{"compound": "MgTi2Rh3", "space_group": "P4/mmm", "system": "neutral Rh-on-Ti antisite, 24-atom cell, from the pure elements", "method": "r²SCAN+rVV10", "remark": "doubtful: it includes the strain energy of another functional's geometry", "formation energy [eV]": 1.56}
{"compound": "SbTeBr", "space_group": "P3m1", "method": "DFT-LDA", "me* [m0]": 0.16}